Simulation summary

At the r2SCAN meta-GGA level, Ni5Pd3 (space group No. 123) shows a calculated band gap of 0.00 eV.
According to r²SCAN+rVV10, CuMnP2S6 (space group No. 5) has a volume of 19.7 Å³/atom.